{"formula": "RuSi2", "sg": "Fm-3m", "case": "on the lattice of CoSi2", "xc": "PBE", "DOS at the Fermi level [states/eV per atom]": 0.684, "mean magnitude of the group velocity on the Fermi surface [10⁵ m/s]": 5.960, "C11 [GPa]": 303.0, "C12 [GPa]": 335.7, "C44 [GPa]": -47.01}